Computed values

Task: estimate the SCAN result for a (010)-oriented surface of monoclinic barium disulfide (C2/c) (9.4 Å film).
Answer: CBM depth below vacuum 2.41 eV